Computed values

| formula | symmetry | method | remark | result |
|---|---|---|---|---|
| Ba2MnRuO6 | C2/m | r2SCAN+U | - | hole effective mass along [010] 0.50 m₀; effective hole mass along a direction tilted 18° from the c axis 1.4 m₀ |
| ordered Sr0.5Ca0.5Sn2 | F-43m | r2SCAN | metallic, and in good metals electrons carry most of the heat | ratio of bulk to shear moduli (K/G) 1.77; speed of sound (longitudinal) 3.64 km s⁻¹; transverse speed of sound 2.06 km s⁻¹; Debye velocity 2.30 km s⁻¹; T_D 221 K; minimum phonon thermal conductivity 0.45 W/(m·K) |
| ordered Au2In0.5Ga0.5Sn | Imma | r2SCAN | - | bare plasma frequency ω_pl 8.02 eV; rms band velocity at the Fermi level 11.4 ×10⁵ m/s; ρ_0 × λ 9.33 ×10⁻¹⁶ Ω m²; lowest Drude plasma frequency 7.95 eV; largest principal plasma frequency 8.13 eV; product of bulk resistivity and mean free path (ρ_0λ) along the optimal axis 9.30 ×10⁻¹⁶ Ω m² |
| cesium magnesium vanadium bromide (CsMgVBr6) | C2 | r2SCAN+U+rVV10 shifted to the HSE06 gap | - | refractive index extrapolated to infinite wavelength 1.78; electronic part of the relative permittivity (ε_el) 3.15; refractive index n (λ = 589 nm) 1.83; birefringence Δn at long wavelengths 0.022; 589 nm birefringence 0.039; threshold energy for direct absorption of 1 per micrometer 2.73 eV |
| intermetallic MgIr | Cmmm | r2SCAN | - | n(Ir 5d) per atom summed over filled states 8.4; band center ε_5d − E_F of occupied Ir states -2.68 eV |
| HNO3 | P21/c | r2SCAN+rVV10 | - | Bader volume averaged over N sites 5.5 Å3; Bader volume averaged over H sites 1.4 Å3; Bader volume averaged over O sites 14.6 Å3 |
| V2O3F3 | P1 | r2SCAN+U | - | n(V 3d) per atom summed over filled states 2.8; occupied V 3d band centre relative to the VBM -4.09 eV; n(O 2p) per atom summed over filled states 4.6; occupied O 2p band centre relative to the VBM -3.45 eV; n(F 2p) per atom summed over filled states 5.6; occupied F 2p band centre relative to the VBM -4.77 eV |
| intermetallic NbRh4Ga3 | Pmma | r2SCAN | - | n(Nb 4d) per atom summed over filled states 4.0; band center ε_4d − E_F of occupied Nb states -3.68 eV; n(Rh 4d) per atom summed over filled states 8.3; band center ε_4d − E_F of occupied Rh states -3.19 eV; n(Ga 4s) per atom summed over filled states 1.0; band center ε_4s − E_F of occupied Ga states -7.90 eV |
| LaMnSi | P4/nmm | r2SCAN | - | imaginary part of the interband dielectric function at 3 eV 13; imaginary part of the interband dielectric function at 5 eV 8.5 |
| C16H12CdN2O8 | P2/c | r2SCAN+rVV10 | - | elastic modulus c46 4.8 GPa |
| Fe2Sc2O7 | Fd-3m | r2SCAN+U | - | real dielectric function ε_1(633 nm) 4.1; dielectric loss factor ε″ at 633 nm wavelength 3.3 |
| intermetallic CaScZnGa | F-43m | r2SCAN | - | absorption cross section per unit volume of a small sphere in water from 400 to 700 nm 16 μm²/μm³; absorption cross section per unit volume of a small sphere in water from 700 to 1350 nm 8.1 μm²/μm³ |
| cesium potassium yttrium fluoride (Cs2KYF6) | Fm-3m | r2SCAN | - | n(F 2p) per atom summed over filled states 5.7; occupied F 2p band centre relative to the VBM -0.52 eV |
| intermetallic Hf3Co2Rh | P4/mmm | r2SCAN | - | N(E_F) with SOC 0.54 per eV per atom; cohesive energy E_c including the spin-orbit interaction 6.01 eV/atom |
| C11H11NO4 | P-1 | r2SCAN+rVV10 shifted to the HSE06 gap | - | refractive index extrapolated to infinite wavelength 1.87; electronic part of the relative permittivity (ε_el) 3.52; refractive index n (λ = 589 nm) 1.97; birefringence Δn at long wavelengths 0.573; 589 nm birefringence 0.692; Abbe coefficient 10 |
| SrZnPoO5 | C2/c | HSE06 | - | calculated smallest direct gap 2.08 eV; calculated E_g^SOC 2.08 eV; calculated minimum direct band gap with spin-orbit coupling 2.12 eV |